First-principles data

Cu5Ca (No. 191)
functional: r²SCAN
share of sunlight that a flat surface absorbs: 27 %
plasmonic quality −ε1/ε2 at 555 nm: 0.92
reflectance at 555 nm: 64 %
transmittance of daylight through a film 10 nm thick: 37 %
contrast of the reflectance between polarisations at 555 nm: 15 points
ratio of the second-greatest to the greatest of the three principal plasma energies: 0.68